low-density a-InGaZnO4 (ρ = 5.53 g/cm³), In atom (bonded to 5 O and 1 H; to 6 O without the defect; 1.92 Å from the defect) at an O vacancy holding two H (charge 0; as two H on metals; the missing O was bonded to 4 In; nearest metals In at 2.1 Å, In at 2.3 Å, In at 2.3 Å, In at 2.5 Å and Zn at 3.5 Å) by HSE06 on r2SCAN geometries (remark: such values missed their lab check, which had only other elements; a learned potential made the glass; the structure isn't a minimum in HSE06) -> C_Q(¹¹⁵In) 154 MHz
amorphous In2O3, In atom (bonded to 5 O; to 6 O without the defect; 2.59 Å from the defect) at an O vacancy (charge +2; the missing O was bonded to 4 In; nearest metals In at 1.9 Å, In at 2.3 Å, In at 2.6 Å, In at 2.8 Å and In at 3.0 Å) by LAK on r2SCAN geometries (remark: such values missed their lab check, which had only other elements; a learned potential made the glass) -> C_Q(¹¹⁵In) -156 MHz
In-Ga-Zn oxide (amorphous, 1:1:2 metal atomic ratio), In atom (bonded to 5 O at 2.05 to 2.51 Å), pristine, quenched model 1 by r²SCAN (remark: such values missed their lab check, which had only other elements; a learned potential made the glass) -> C_Q(¹¹⁵In) -330 MHz, EFG asymmetry parameter η 0.57
In-Ga-Zn oxide (amorphous, 10:1:1 metal atomic ratio), In atom (bonded to 5 O at 2.07 to 2.27 Å), pristine, quenched model 3 by LAK on r2SCAN geometries (remark: such values missed their lab check, which had only other elements; a learned potential made the glass; the sign means little, as η is near 1) -> C_Q(¹¹⁵In) -280 MHz